First-principles data

According to HSE06+D3, Pd (space group Fm-3m) has a spin magnetic moment of Pd of 0.52 μ_B.